Within PET-OMat-S (machine-learned potential), In6Ga2Te7S (space group Amm2) (+1% uniaxial strain along [100]) is found to have a volume of 31.9 A^3/atom.